DFT results

At the SevenNet-0 (machine-learned potential) level, ordered Mg0.4Zn0.6O (I-4m2) shows a lowest optical-branch frequency at the BZ center (negative for an imaginary mode) of 93.41 cm-1.

At the PET-MAD-S 1.6+D3(BJ) (machine-learned potential) level, SSeSn (P-3m1) ((0001) biaxial strain, ε = +1.5%) shows a lowest optical-branch frequency at the BZ center (negative for an imaginary mode) of 26.65 cm-1.

At the DFT-PBE level, ZnHgTe2 (R3m) (-2% biaxial strain in the (0001) plane) shows a lowest optical-branch frequency at the BZ center (negative for an imaginary mode) of 27.29 cm-1.

At the MACE-MPA-0+D3(BJ) (machine-learned potential) level, Mg2HgZn3S6 (P3m1) shows a lowest optical-branch frequency at the BZ center (negative for an imaginary mode) of 26.09 cm-1.

According to MACE-MPA-0 (machine-learned potential), Al3InO8Zn2 (Cm) has a lowest optical-branch frequency at the BZ center (negative for an imaginary mode) of 96.93 cm-1.

At the PBE+D3(BJ) level, InGaSe2 (R3m) shows a lowest optical-branch frequency at the BZ center (negative for an imaginary mode) of 47.85 cm-1.

At the EAM (force field) level, Co3NiPt4 (Im-3m) shows a lowest optical-branch frequency at the BZ center (negative for an imaginary mode) of 12.42 cm-1.

According to PBE+D3(BJ), ordered Ge0.5Sn0.5O (P4mm) (under an applied pressure of 2 GPa) has a lowest optical-branch frequency at the BZ center (negative for an imaginary mode) of 89.70 cm-1.

At the GFN1-xTB (tight binding) level, GeSi3 (P-4m2) (-1.5% biaxial strain in the (001) plane) shows a lowest optical-branch frequency at the BZ center (negative for an imaginary mode) of 98.42 cm-1.

According to LAK, NaSbTe2 (P3m1) (remark: doubtful) has a lowest optical-branch frequency at the BZ center (negative for an imaginary mode) of 15.02 cm-1.

At the SevenNet-0 (machine-learned potential) level, CaTiO2Te (P3m1) (+6.75% shear strain between [0001] and [1-100]) shows a lowest optical-branch frequency at the BZ center (negative for an imaginary mode) of 32.92 cm-1.

At the DFT-r2SCAN level, GeSiO4 (Cmmm) shows a lowest optical-branch frequency at the BZ center (negative for an imaginary mode) of 194.7 cm-1, a mean electronic dielectric constant ε∞ of 3.608 and a long-wavelength refractive index n∞ averaged over polarisation directions of 1.899.

At the PET-OMat-S (machine-learned potential) level, ordered AlP0.75As0.25 (Amm2) shows a lowest optical-branch frequency at the BZ center (negative for an imaginary mode) of 81.60 cm-1.

According to DFT-PBE, HfO8Si2Sn (Pmmm) has a lowest optical-branch frequency at the BZ center (negative for an imaginary mode) of -234.6 cm-1.

According to SCAN, silicon-II (under uniaxial strain of +4.5% in the [110] direction) has a lowest optical-branch frequency at the BZ center (negative for an imaginary mode) of 114.9 cm-1.

According to DFT-PBE, α-Ga2O3 (R-3c) has a lowest optical-branch frequency at the BZ center (negative for an imaginary mode) of 143.5 cm-1 and a mean electronic dielectric constant ε∞ of 4.481. Experiment gives Ga2O3 (R-3c) an electronic permittivity of 3.69 (α, corundum).